Simulation summary

NbCuAg in P63/mmc by PBEsol => DOS within ~0.2 eV of EF 0.352 states/eV per atom
RbBC in P63/mmc by HSE06 => calculated bandgap 0.66 eV
VFeRhPt in Pmmm by r2SCAN (remark: doubtful; without LO-TO splitting) => highest Γ-point phonon frequency 220 1/cm
LaMnFePb2 in I-4m2 by r2SCAN (remark: not the ground state) => DOS within ~0.2 eV of EF 0.548 states/eV per atom, electron spin polarization in an energy window around EF -52.18 %, maximum local spin moment 4.113 Bohr magnetons